B3LYP-D4/C-PCM with no outer waters predicts that [SbOF4(OH)]2- (solvent: water) (octahedral, singlet) has a max. harmonic vib. freq. of 3770 1/cm.
B3LYP-D4/C-PCM with no outer waters predicts that the aqueous [Cu(C6H18N4)]⁺ ion (roughly tetrahedral, singlet, ligand bound by 4 amine N; ligand, in any protonation state: triethylenetetramine) has a max. harmonic vib. freq. of 3552 1/cm.
B3LYP-D4/C-PCM with no outer waters predicts that [Fe(C6H4O2)2]2- (solvent: water) (square planar, quintet, ligand bound by 4 phenolic O; ligand, in any protonation state: catecholate) has a max. harmonic vib. freq. of 3182 1/cm.
B3LYP-D4/C-PCM with no outer waters predicts that [Ce(C5HF6O2)(H2O)6]2+ (solvent: water) (square antiprismatic, doublet, ligand bound by 2 carbonyl O; ligand, in any protonation state: hexafluoroacetylacetonate) has a max. harmonic vib. freq. of 3837 1/cm.
B3LYP-D4/C-PCM with no outer waters predicts that [Ce(C2H4NO2)(H2O)6]2+ (solvent: water) (dodecahedral, doublet, ligand bound by 1 O on N and 1 carbonyl O, protonated at amide N; ligand, in any protonation state: acetohydroxamate) has a max. harmonic vib. freq. of 3840 1/cm.